tetragonal Nb-Ru-Ni-Al compound NbRuNiAl in I-4m2, at 6 GPa by rSCAN => average DOS within approximately ±0.2 eV of the Fermi level 0.577 states/eV per atom, avg. Fermi velocity v<sub>F</sub> 2.467 10⁵ m/s
rhombohedral barium lithium germanide Ba<sub>2</sub>Li<sub>3</sub>Ge in R-3m, using the Ba<sub>2</sub>Mg<sub>3</sub>Ge cell parameters by DFT-PBEsol => average DOS within approximately ±0.2 eV of the Fermi level 1.095 states/eV per atom
cubic W-Mo-Mn compound WMo<sub>2</sub>Mn in F-43m by DFT-r2SCAN => average DOS within approximately ±0.2 eV of the Fermi level 0.867 states/eV per atom, avg. Fermi velocity v<sub>F</sub> 3.326 10⁵ m/s
monoclinic Al4 S2 Se3 in C2/m by DFT-PBEsol => average DOS within approximately ±0.2 eV of the Fermi level 0.231 states/eV per atom
rhombohedral C5 Mo2 Si3 in R3m, uniaxial strain ε = -0.5% along [0001] by DFT-PBEsol => average DOS within approximately ±0.2 eV of the Fermi level 0.341 states/eV per atom, E<sub>strain</sub> 0.357 meV/atom, uniaxial tensile stress (negative in compression) -2.091 GPa
ordered Ta2W0.5Mo0.5Ag in Amm2, constrained to the Ta4WMoRu2 lattice by DFT-r2SCAN => average DOS within approximately ±0.2 eV of the Fermi level 0.718 states/eV per atom
monoclinic titanium molybdenum silicide TiMoSi<sub>2</sub> in C2/m, using the TiNbSi<sub>2</sub> cell parameters by optB86b-vdW => average DOS within approximately ±0.2 eV of the Fermi level 0.707 states/eV per atom, avg. Fermi velocity v<sub>F</sub> 4.396 10⁵ m/s
hexagonal scandium silver zinc silicide Sc<sub>3</sub>AgZn<sub>3</sub>Si<sub>2</sub> in P-62m by DFT-PBEsol => average DOS within approximately ±0.2 eV of the Fermi level 0.261 states/eV per atom, modulus of rigidity (Hill average) 67.97 GPa, polycrystalline Young's modulus (Hill) 168.5 GPa, C<sub>11</sub> 182.4 GPa, C<sub>12</sub> 54.49 GPa, C<sub>13</sub> 78.79 GPa